DFT results

crystal & space group & method & reflectance (450 nm) [%] & reflectance (550 nm) [%] & reflectance (633 nm) [%] & reflectance (650 nm) [%] \\
\hline
CrFeIr$_{6}$ & P4/mmm & r2SCAN & 70 & 68 & 68 & 68 \\
Sr$_{2}$CuZn$_{3}$Sn$_{4}$ & P$\bar{4}$m2 & r2SCAN & 56 & 53 & 48 & 48 \\